| Compound | System | Functional | Minimum adsorbate–surface I–Ru distance [Å] | r(I–H) within the adsorbate [Å] |
|---|---|---|---|---|
| HI(ads) on Cl-precovered Ru(0001) with an Cl areal density of 5.9 × 10^14 cm⁻² | surface cell area 1.02 nm² | rev-vdW-DF2 | 2.71 | 1.67 |